First-principles data

Y4N3 (space group I4/mmm) by SOGGA -> theoretical band gap 0.00 eV